Simulation summary

Within HSE06 ΔSCF on r2SCAN+rVV10 geometries, a surface Hf atom (bonded to 6 O; 1.5 Å below the adsorbate-free surface's top heavy atom) beside the adsorbed product of the step O-H* + (O)2HfCl2* → (O)3HfCl* + HCl (earlier: HfCl4 binds at O-H and loses Cl as HCl, then the grafted group loses Cl as HCl to another O-H) on (001)-oriented monoclinic HfO2 after surface hydroxylation (7.6 × 10¹⁴ OH/cm² in bridging sites) (coverage 0.95 per nm²) (remark: its lab check passed, but had no case like this; its calibration, in a metal, may not carry over; the product may have lower forms; less sure for a transition metal in a compound) is found to have a Hf 4f7/2 BE (vs. E_vac of the adsorbate-free surface, one-point calibration to experiment) of 21.14 eV. Within PBEsol ΔSCF on r2SCAN+rVV10 geometries, a Hf atom (in Cl2HHfO; bonded to O and 2 Cl, and to 3 O of the surface) of the adsorbed product of the step O-HfCl3* + H2O → O-HfCl2(OH)* + HCl (earlier: HfCl4 binds at O-H and loses Cl as HCl) on (001)-oriented monoclinic ZrO2 after surface hydroxylation (7.5 × 10¹⁴ OH/cm² in bridging sites) (coverage 0.93 per nm²) (remark: its lab check passed, but had no case like this; its calibration, in a metal, may not carry over; the product may have lower forms; less sure for a transition metal in a compound) is found to have a Hf 4f7/2 BE (vs. E_vac of the adsorbate-free surface, one-point calibration to experiment) of 21.34 eV.